Computed values

## Hf2TiNi4Ge4 [Immm, No. 71]
vdW-DF3-opt2 results
average DOS within approximately ±0.4 eV of the Fermi level: 0.460 states/eV per atom

## NbWS3Se, two-dimensional (2D) nanosheet
r²SCAN results
average DOS within approximately ±0.4 eV of the Fermi level: 0.398 states/eV per atom